First-principles data

According to SG4, a sheet of Ga2S3 has an electron affinity (EA) of 4.5 eV. According to vdW-DF2, Sn3Y4La2O2(101) [I4/mmm] (film 9.1 angstroms in thickness) (remark: doubtful: it includes the strain energy of another functional's geometry) has a surface energy per unit area of 0.9 J/m^2. At the HSE06 level, InCaCsBr6(11-20) [P312] (film 10.8 angstroms in thickness) shows a surface energy per unit area of 0.1 J/m^2. According to rVV10, Cl_S (1-fold site) in PbN2S2 [P212121] (substituted fraction x = 1/16) has an energy of substitution of 0.9 eV. At the PBEsol level, ordered Mg0.2Cd0.8S [R3m] shows a heat of formation of -0.8 eV per atom. At the HSE06 level, Sn6CuAu2Ni3(10-10) [P-31m] (film 6.1 angstroms in thickness) shows an electron work function of 4.3 eV. At the HSE06 level, the (110) surface of PtNi4 [I4/m] (4.0 Å film) shows a net magnetization of 0.9 μB/atom. According to HSE06, La4AsPSe2 [C2] has a D(E) averaged from about 0.4 eV below to about 0.4 eV above E_F of 0.327 states/eV per atom. At the r2SCAN level, CsCrSe2 [R-3m] shows a heat of formation of -1.1 eV per atom. At the HSE06 level, Ta7NbN8 [P-6m2] shows an average volume per atom of 10 Å³/atom. At the PET-OMat-S (machine-learned potential) level, Ga2Ag3Sr [C2/m] (remark: without LO-TO splitting) shows a highest optical phonon frequency at Γ of 207 cm-1. At the r2SCAN+rVV10 level, VNbHf2N4 [Cm] shows an average volume per atom of 11 Å³/atom. According to r2SCAN, W_Hf (15-fold site) in AlHf3N [Cmcm] (substituted fraction x = 1/18) has an energy of substitution of 1.7 eV. At the vdW-DF-cx level, Au4Sn2Bi3 [C2/m] shows a theoretical bandgap of 0.0 eV. According to PET-MAD-S 1.6 (machine-learned potential), Te substituting for S in SnS [P21/m] (1 in 16) (remark: doubtful: it includes the strain energy of another functional's geometry) has an energy of substitution of 0.7 eV. At the r2SCAN level, PbGe2F6 [C2/m] shows a hole eff. mass (directional harmonic avg.) of 1.422 m_e. According to r2SCAN, Au2Ir2RhRu3Mg8 [Pm] has a theoretical density of 9.390 g/cm3, an average nearest-neighbor distance of 2.663 angstrom, a unit cell dimension a of 7.659 angstrom, a b of 4.415 angstrom, a unit-cell parameter c of 7.661 angstrom and an interaxial angle β in the conventional cell of 109.7 degrees. At the r2SCAN level, neutral V_N (site 4 of 4) in NbTa6N7 [Amm2] (28-atom cell, chemical potentials of the pure elements) shows an E_form of 5.1 eV. According to HSE06+D3, an atomically thin sheet of AlPS4 [C2/m] (3L) has an electron affinity (EA) of 3.6 eV. At the r2SCAN+SOC level, Cu2Mg2Au3 [I4mm] (remark: doubtful: it includes the strain energy of another functional's geometry) shows a formation energy referenced to the I4/mmm phases of Au3Mg4 and Au3Cu4 of -25.31 meV per atom. According to LDA, neutral Al_Ni (site 2 of 4) in Al3Ni7 [C2/m] (supercell of 30 atoms, under nickel-rich conditions) (remark: doubtful: it includes the strain energy of another functional's geometry) has an E_form of 1.7 eV. According to PBEsol, CuRhTi(110) [I4mm] (film 11.1 angstroms in thickness) has a surface energy per unit area of 2.0 J/m^2. At the MACE-MPA-0 (machine-learned potential) level, the (001) surface of Hf3NiGe2 [Pnma] (10.2 Å film) shows a surface energy per unit area of 1.7 J/m^2. According to EAM (force field), Cu5NiPt2 [R3m] (remark: without LO-TO splitting) has a highest optical phonon frequency at Γ of 275 cm-1.